Computed values

We ran DFT (r2SCAN) on the (0001) Ta2SrSb2O9 surface (No. 155) and found that its surface energy is 0.03 J/m2.